Computed values

quartz (silicon(IV) oxide) in P3221, (Sn(Si) + Li(i)) complex, ground-state structure at each charge state q by HSE06 (remark: the supercell may bias an open shell's anisotropy; it may have changed its form; not checked against measurements) → transition level above the valence band top at +2% biaxial strain in the (001) plane (+1/0) 4.445 eV